Simulation summary

With DFT (r2SCAN), we obtain for NTi (space group Fm3̄m) (under equibiaxial tensile strain in the (110) plane, relaxed along the normal) (remark: run without spin, though a magnetic state lies lower at the highest stress; past the first instability in r2SCAN) a distance between the Ti-N neighbours that the load stretches most (at 8% biaxial strain) of 2.285 Å.